First-principles data

O vacancy with added OH near the interface of SiO2 on Si(001) (model 2), 0.8 Å into the Si from interface 1 | r2SCAN (remark: one site in one model; a lower structure may be missing; not checked against measurements) | free-radical OH binding energy (positive for binding), total charge 0 unchanged 3.02 eV | binding energy of OH (positive for bound) referenced to the free OH radical, E_F at the valence-band maximum of Si 4.01 eV | energy to remove the bound OH as a free radical, with E_F at mid-gap of Si 3.63 eV | E_b relative to an isolated OH radical (positive if bound), E_F at the conduction-band minimum of Si 3.25 eV
one Mo atom filling a single Ni vacancy 1.4 Å beneath the Al-terminated (100) facet of NiAl | RPBE on rescaled rev-vdW-DF2 geometries (remark: the same calculation in rev-vdW-DF2 missed its lab check on pure metals; the clean slab may be magnetic) | Mo-on-Ni substitutional formation energy E_form with chemical potentials from the elemental solids (Ni ferromagnetic) 1.05 eV
wurtzite aluminum nitride [P63mc], complex of an Y dopant on an Al site and the N self-interstitial, charge 0, spin 1/2, about Cs symmetry, nucleus: Y with 6 N at 2.16 to 2.86 Å, part of the defect, 2.28 Å from the atom with the most spin | r²SCAN on HSE06 geometries (remark: the isotropic part lacks core polarization) | isotropic hyperfine constant a of yttrium-89 7.16 MHz | A_dip(⁸⁹Y) (A∥ = A_iso + 2A_dip) -6.63 MHz
bare m-HfO2(001) surface, surface Hf atom (bonded to 4 O, and to 2 C of the adsorbate; 0.8 Å below the adsorbate-free surface's top heavy atom) beside intact adsorbed RuCp2, coverage 0.95 per nm² | r²SCAN ΔSCF on r²SCAN+rVV10 geometries (remark: its lab check passed, but had no case like this; the surface is metastable, as it has a lower form; a bond of the surface opens; less sure for a transition metal in a compound) | initial-state term of ΔE_B(Hf 4f7/2) relative to the substrate line 0.13 eV
rock-salt magnesium oxide, Ga dopant on a Mg site, charge 0, spin 1/2, about Oh symmetry | r²SCAN on HSE06 geometries (remark: this charge is never the stable one) | sum of Ga atomic spin populations 0.38 electrons | sum of Mg atomic spin populations 0.11 electrons | sum of O atomic spin populations 0.52 electrons
CH2(ad) → CH(ad) + H(ad) on Al/Rh-terminated RhAl(110) precovered with Al(CH3) at 5.9 × 10¹⁴ cm⁻², 1.01 nm² cell | harmonic transition-state theory on rev-vdW-DF2 (remark: this method missed its lab check on clean surfaces' barriers; an adsorbed state may be short-lived; the surface itself rearranges; only an estimate, as no saddle converged) | log10 k_b (s⁻¹ per site, unit coverages) at 300 °C 5.0
diamond cubic silicon [Fd-3m], complex of Ge at a substitutional site and Te at a substitutional site, net spin 0 μB at charge +2 and 1 μB at charge +1 | DD-r²SCAN (remark: such values missed their lab check) | E_em for electron capture at q = +2 (vertical, if radiative) 0.43 eV | optical ionization energy (vertical) for electron detrapping from charge +1 0.49 eV | vertical PL energy, valence band hole captured by the defect at q = +1 0.66 eV | vertical absorption energy for exciting a valence band electron to the defect at charge +2 0.72 eV
polar o-HfO2 co-doped on the cation sublattice with Si (6.25%) and Ti (6.25%), stress-free, one quasi-random Hf28Si2Ti2O64 cell, uniform polarization reversal through the tetragonal structure | PBEsol (remark: not checked against measurements; the polar phase is strongly distorted; the tetragonal structure is distorted) | energy barrier to polarisation reversal, ΔE_b 26.8 meV per formula unit | energy of the polarization-reversed state with respect to the starting state, for a fixed dopant arrangement 14.5 meV per formula unit | spontaneous polarization P_s (half the switched charge along c) 35.2 μC cm⁻²